First-principles data

free-standing (100) slab of monoclinic (P21/c) HfO₂ with 6 cation layers, 2 O replaced by NH on each surface per 27 Å² cell by r²SCAN+rVV10 (remark: not checked against measurements) -> mean bond length of N bound to 4 cations (inside the film) 2.11 Å, mean Bader charge of N bound to 4 cations (inside the film) -1.66 e
antipolar o-ZrO₂ (100) film (Pbca, freestanding, 6 cation layers thick), top and bottom surfaces each with 1 × (3 O removed, 2 N put in their place) per 27 Å² in-plane cell, indices in the 10.1 × 5.3 × 5.1 Å basis by r²SCAN+rVV10 (remark: not checked against measurements) -> mean bond length of N bound to 4 cations (inside the film) 2.09 Å, mean Bader charge of N bound to 4 cations (inside the film) -1.56 e